We ran harmonic phonons in HSE06 (as a correction to r2SCAN's) on Li8MgNp2O12 in P-1 (element: Np) and found that its root-mean-square displacement of Np along one axis at 0 K by HSE06 is 0.0263 Å and its root-mean-square displacement of Np along one axis at 298 K by HSE06 is 0.064 Å.